Simulation summary

Calculations on the C–P complex (C_O–P_Si) in α-quartz SiO2 (P3221) (M_tot = 0 μ_B at q = +3, M_tot = 1 μ_B at q = +2) with DD-r2SCAN (remark: one charge is never the lowest (negative U); the pair isn't bound at some charges; an unsure charge correction; one vibration describes it poorly; such values missed their lab check) yield a Huang Rhys factor (charge +3, from the geometry of charge +2) of 110, an effective phonon energy (charge +3, along the +3/+2 configuration coordinate) of 17 meV, a Huang Rhys factor (charge +2, from the geometry of charge +3) of 56, an effective phonon energy (charge +2, along the +3/+2 configuration coordinate) of 49 meV, an emission width at 0 K (electron capture at charge +3) of 0.52 eV and an emission width at 0 K (hole capture at charge +2) of 0.56 eV.
Calculations on a Zn atom (bonded to 4 O and 1 H; to 4 O without the defect; 1.92 Å from the defect) at an O vacancy holding one H (charge +1; as H on metal; the missing O was bonded to 1 In, 1 Ga and 1 Zn; nearest metals In at 1.7 Å, Zn at 2.1 Å, Ga at 2.4 Å, In at 3.2 Å and In at 3.4 Å) in a-InGaZnO (In:Ga:Zn = 2:3:1) with r²SCAN (remark: such values missed their lab check; a learned potential made the glass; includes a lasting rearrangement of the glass) yield a quadrupole coupling C_Q of ⁶⁷Zn of 13.1 MHz and a field-gradient asymmetry η of 0.79.
With r2SCAN + T-matrix, we obtain for Sn on Zn's site in wurtzite ZnO (P63mc) (charge +2) (remark: not checked against measurements; the defect's scattering is probably a little low; a charged defect's resonance can depend on the cell's size; the change in the bonds probably reaches beyond the atoms calculated) a lowest resonant phonon-scattering frequency (sharp or broad, from the scattering phase shifts) of 2.2 THz.
With HSE06//r2SCAN+rVV10, we obtain for the initially bare MgO(100) surface at HCl coverage of 8.5 nm⁻² (surface unit cell of 1.41 nm²) (remark: a rebuilt layer, which a real surface needn't reach) a shift of the vacuum level from the unmodified surface (against the potential deep in the slab) of 2.00 eV.
Calculations on the aqueous equilibrium [Ru(SO4)(H2O)5] + SO4²⁻ ⇌ [Ru(SO4)2(H2O)4]²⁻ + H2O (ligand, in any protonation state: sulfate) with LC-ωPBE-D3(BJ)/SMD//B3LYP-D4 with no outer waters (remark: the same calculation in ωB97M-V/SMD missed its lab check; the method's mean absolute error on like measurements is 10.4 log units; a structure keeps a stray imaginary mode) yield a log10 of the binding constant at 25 °C of 7.6.
With HSE06 on r2SCAN geometries, we obtain for an O atom (neighbours Ga at 1.87 Å (which has 5 O), Zn at 1.91 Å (5 O), In at 2.15 Å (4 O); 2.62 Å from the defect) at an O vacancy holding one H (charge 0; as H on metal; the missing O was bonded to 2 In and 1 Ga; nearest metals Ga at 2.0 Å, In at 2.1 Å, In at 2.2 Å, In at 3.2 Å and Zn at 3.3 Å) in amorphous In-Ga-Zn oxide (In:Ga:Zn = 1:2:1) (remark: not checked against measurements; a learned potential made the glass; it may ionize in a larger cell; this form is never the stable one in HSE06) an isotropic ¹⁷O hyperfine coupling of -24.3 MHz, a principal ¹⁷O hyperfine value (smallest in size) of -19.2 MHz, a principal ¹⁷O hyperfine value (middle in size) of -19.4 MHz and a principal ¹⁷O hyperfine value (largest in size) of -34.3 MHz.
With RPBE, we obtain for a regular hafnium–oxygen bond near the interface of amorphous HfO2 on monolayer MoS2 (1.6 Å into the amorphous HfO2 from interface 1, total charge 0, reaction: Hf-O + H2 → Hf-H + H-O) (remark: one path at one site in one model; not checked against measurements) a forward barrier of 0.58 eV, a reverse barrier of 0.19 eV and a reaction energy (final less initial state) of 0.39 eV.
With r2SCAN with HSE06 band edges, we obtain for substitutional K on the Pb site (K_Pb) in orthorhombic PbZrO3 (Pbam) (4h Wyckoff site, 8 O neighbours, mean distance 2.73 Å) (remark: a further charge may be stable; this method missed its lab check) a highest stable charge of 1 e and a lowest stable charge of -1 e.